DFT results

PBEsol ΔSCF on r²SCAN+rVV10 geometries gives a C atom (in a molecule with no bond to the surface; bonded to 3 H and C; one of 4 alike) of intact adsorbed Pd(acac)2 on α-cristobalite SiO2(101) with 4.9 single silanols per nm² (coverage 0.61 per nm²) (remark: not checked against measurements) a core-level C 1s binding-energy shift (relative to C bonded to 3 H and C in gaseous Pd(acac)2) of 0.12 eV.